Computed values

crystal	space group	case	observed	functional	remark	result
orthorhombic Cd₅S₃Te₂	Imm2	(010) biaxial strain, ε = +0.75%	-	GGA-PBEsol	doubtful: the gap is so narrow that the bands may be inverted	electron effective mass 0.06 electron masses
hexagonal Ti₃Sn	-	-	a = 5.916, c = 4.764 Å (D0_19, Ni3Sn type), density 6 g/cm³	r²SCAN	-	lattice constant a 5.891 Å; lattice constant c 4.753 Å; density 6.099 g/cm³; mean distance to the nearest neighbour 2.916 Å; shortest distance from Ti to its first shell of neighbours 2.910 Å; longest distance from Ti to its first shell of neighbours 2.981 Å
monoclinic C₂H₃AuClN	P2₁/m	under 0.5 GPa	-	rVV10	-	lowest optical phonon at the zone centre (negative if imaginary) 25.53 cm⁻¹
monoclinic MgZnO₂	Cm	-	-	MACE-MPA-0 (machine-learned potential)	-	volume 12.3 Å³ per atom